1. telluropalladinite (Pd9Te4), (010)-oriented surface, outermost layer Pd, subsurface Pd, Pd and Pd: DFT (r2SCAN) work function 4.90 eV